| Formula | Space group | System | Functional | Li vacancy migration barrier [eV] |
|---|---|---|---|---|
| rhombohedral lithium orthoborate | R3m | ion: Li, by: vacancy, directions: 1 | r2SCAN (on a learned potential's structures, which DFT didn't relax again where its forces were small, with any size correction from that potential's own relaxations) | 0.09 |